1. Cd2Mg5O7 (space group C2/m), neutral O-site vacancy (V_O) (site 4 of 4), supercell of 42 atoms: HSE06@PBE theoretical largest energy gap near the Fermi level 2.960 eV, theoretical HOMO-LUMO gap 2.960 eV
2. monoclinic InSe (space group C2/m), sheet, 2 layers: PBE+D3(BJ) cleaving energy 0.52 J/m²
3. AlScO3 (space group R3c): PBE (remark: doubtful) conduction-band effective mass 2.80 m_0
4. face-centered cubic Au, substitutional Ag dopant (Ag_Au), sublattice concentration 1/27: PBEsol (remark: doubtful) mean density of states in a window of roughly ±0.4 eV centred on EF 0.337 states/eV per atom
5. HfTiCN (space group P4mm): PBEsol mean density of states in a window of roughly ±0.4 eV centred on EF 0.266 states/eV per atom, modulus of rigidity (Hill average) 199.5 GPa, isotropic Young's modulus in the Voigt–Reuss–Hill (VRH) scheme 479.8 GPa, elastic modulus C11 534.5 GPa, elastic modulus C12 173.2 GPa, elastic modulus C13 111.5 GPa
6. AlGaAs2 (space group P3m1), neutral Al-site vacancy (V_Al) (site 1 of 2), 32-atom simulation cell, +2.4% equibiaxial strain parallel to (0001): PBE (remark: doubtful: the moment doesn't fit the electron count, so bands are partly filled on this k-mesh) total spin moment ms of the cell 1.111 Bohr magnetons, maximum local spin moment 0.149 Bohr magnetons
7. HfTi3O8 (space group Immm): LDA+U average volume per atom 10.8 Å^3/atom
8. GeO2, (101) thin film, with a thickness of about 7 Å: LDA E_vac − E_VBM 7.53 eV
9. Ga3Al2AsSb4 (space group Imm2), (100) surface, 4.3 Å film: LDA E_vac − E_VBM 5.02 eV
10. orthorhombic PdSe2, neutral Se-site vacancy (V_Se), supercell of 24 atoms: optB88-vdW mean density of states in a window of roughly ±0.4 eV centred on EF 0.631 states/eV per atom
11. PbMg2(10-10) slab (space group P-3m1), 11.7 Å thick film: PBEsol work function Φ 3.63 eV
12. Pd2ZnMn(110) slab (space group Pmmm), 9.0 Å thick film: PBE magnetic moment 1.10 μ_B/atom